{"compound": "gas-phase dissociation SnCpCl3 → SnCpCl2 + Cl", "method": "PBE0-D3(BJ)//ωB97X-D3(BJ)", "remark": "not checked against measurements", "bond dissociation energy at 0 K [eV]": 3.53}
{"compound": "gas-phase dissociation Zr(OMe)4(NH3) → Zr(OMe)3(NH3) + OCH3", "method": "PBE0-D3(BJ)//ωB97X-D3(BJ)", "remark": "not checked against measurements", "bond dissociation energy at 0 K [eV]": 4.60}
{"compound": "gas-phase dissociation MoCp2Cl2 → MoCp2Cl + Cl", "method": "ωB97M-V//ωB97X-D3(BJ)", "remark": "not checked against measurements", "bond dissociation energy at 0 K [eV]": 2.82}
{"compound": "P–H bond in gas-phase PH", "method": "PBE0-D3(BJ)//ωB97X-D3(BJ)", "remark": "not checked against measurements", "bond dissociation energy at 0 K [eV]": 3.06}
{"compound": "dissociation of gaseous Ta(OH) into Ta and OH", "method": "ωB97M-V//ωB97X-D3(BJ)", "remark": "not checked against measurements; includes a large, rough spin-orbit shift; an atom's spin-orbit lowering may be too small", "bond dissociation energy at 0 K [eV]": 4.68}
{"compound": "gas-phase dissociation Si(CH2Ph)Cl3 → Si(CH2Ph)Cl2 + Cl", "method": "PBE0-D3(BJ)//ωB97X-D3(BJ)", "remark": "not checked against measurements", "bond dissociation energy at 0 K [eV]": 4.66}
{"compound": "gas-phase dissociation Si(OH)3(OEt) → Si(OH)3 + OEt", "method": "CCSD(T)//ωB97X-D3(BJ)", "remark": "not checked against measurements; a structure keeps a stray imaginary mode", "bond dissociation energy at 0 K [eV]": 5.40}
{"compound": "the gas-phase dissociation AlCl2(AsH3) → AlCl(AsH3) + Cl", "method": "CCSD(T)//ωB97X-D3(BJ)", "remark": "not checked against measurements", "bond dissociation energy at 0 K [eV]": 3.30}